[WC] ZnBeTeS (Pm) (remark: doubtful: it includes the strain energy of another functional's geometry): excess enthalpy over a mechanical mixture of Pmn21 BeZnTe2 and Pmn21 BeZnS2 = 78.93 meV/atom